Simulation summary

| compound | space group | case | lab value | theory | remark | result |
|---|---|---|---|---|---|---|
| monoclinic lithium iron titanium oxide LiFeTiO4 | Cm, no. 8 | - | LiFeTiO4 (spinel, Fd-3m): saturation moment per atom = 0.011 μB (not the sample quenched from 1000 C) | r²SCAN+U | the magnetic order is undecided | max. atomic moment 3.96 Bohr magnetons; saturation magnetization 0.40 T; energy of the lowest non-ferromagnetic order relative to the ferromagnetic state -76.1 meV per magnetic atom |
| hexagonal Sr-Hg-Zn compound SrHgZn | P63/mmc, no. 194 | - | - | DFT-r2SCAN | - | theoretical bandgap energy 0.0 eV |
| WBrCl2 | C2/c | - | - | r²SCAN+U+rVV10 | - | ΔE_f -0.9 eV/atom |
| Np3Pd2BiAs2 | R-3m | - | - | DFT-PBE | - | volume 24 Å³ per atom |
| tetragonal potassium rhodium arsenide KRh2As2 | I4/mmm, no. 139 | - | - | DFT-r2SCAN | - | volume 21 Å³ per atom |
| monoclinic As2 O1 Zr6 | C2/m, no. 12 | - | - | DFT-r2SCAN | - | total magnetic moment per atom 0.0 μ_B/atom |
| VN2Cl2 | Immm | - | - | r²SCAN+rVV10 | - | ρ_calc 2.66 g/cm3; atomisation energy per atom 4.53 eV/atom |
| hexagonal potassium copper telluride KCu2Te2 | P63/mmc, no. 194 | - | - | DFT-r2SCAN | - | ΔE_f -0.5 eV/atom |
| RuSi4P4 | P1 | - | - | DFT-r2SCAN | without LO-TO splitting | highest-frequency Γ mode without LO–TO splitting 523 cm-1 |
| monoclinic calcium lanthanum nickel oxide Ca2La2Ni2O7 | C2/m, no. 12 | - | - | r²SCAN+U | - | total magnetic moment per atom 0.0 μ_B/atom |
| tetragonal silver antimonide Ag3Sb | I4/mmm, no. 139 | - | Ag3Sb (dyscrasite): density = 9.7 g/cm³ | DFT-r2SCAN | - | ρ_calc 9.49 g/cm3; atomisation energy per atom 2.73 eV/atom; DOS at the Fermi level 0.329 per eV per atom |
| CsCdAs | P63/mmc | - | - | DFT-HSE06 | - | theoretical bandgap energy 0.6 eV |
| tetragonal Ge1 Te1 Th1 | I4/mmm, no. 139 | - | - | DFT-PBE | - | volume 27 Å³ per atom |
| FeBr3 | R-3 | - | - | r²SCAN+U+rVV10 | - | theoretical min. direct gap 1.81 eV |
| monoclinic Ge1 K1 Se4 Sm1 | P21, no. 4 | - | Ge1 K1 Se4 Sm1 (monoclinic): density = 4.76 g/cm³ (X-ray density) | DFT-r2SCAN | - | ρ_calc 4.64 g/cm3; E_compound − E_competing phases -24 meV/atom |
| USbTe | P4/nmm | - | - | DFT-PBE | - | ΔE_f -0.6 eV/atom |
| ScTiCu3Al | R3m | no spin | - | DFT-r2SCAN | - | theoretical bandgap energy 0.0 eV |
| hexagonal Mo-Ir-Sn compound MoIr6Sn | P-6m2, no. 187 | - | - | DFT-PBE | - | ρ_calc 18.65 g/cm3; atomisation energy per atom 6.79 eV/atom; DOS at the Fermi level 0.70 per eV per atom |
| orthorhombic La-Rh-Au-Zn compound La3RhAu4Zn | Amm2, no. 38 | - | - | DFT-r2SCAN | - | total magnetic moment per atom 0.0 μ_B/atom |
| triclinic rubidium aluminum tantalum telluride RbAl2TaTe6 | P1, no. 1 | - | - | r²SCAN+rVV10 | - | volume 36 Å³ per atom |
| cubic gadolinium manganese telluride Gd2MnTe4 | Fd-3m, no. 227 | - | - | DFT-r2SCAN | - | total magnetic moment per atom 2.7 μ_B/atom |
| calcium oxide CaO | - | - | density = 3.346 g/cm³ (lime, from cell volume), cohesive energy = 1062.1 kJ/mol (atomization enthalpy from thermochemical formation enthalpies) | r²SCAN+rVV10 | - | ρ_calc 3.41 g/cm3; atomisation energy per atom 5.81 eV/atom |
| tetragonal cobalt zinc arsenide CoZnAs | P4/nmm, no. 129 | - | - | DFT-r2SCAN | the magnetic order is undecided | max. atomic moment 0.90 Bohr magnetons; saturation magnetization 0.00 T; magnitude of the spin polarization at the Fermi level 0.0 %; energy of the lowest non-ferromagnetic order relative to the ferromagnetic state -4 meV per magnetic atom |
| tetragonal Ge1 In1 Te4 Tl1 | I-4, no. 82 | - | - | r²SCAN+rVV10 | - | volume 35 Å³ per atom |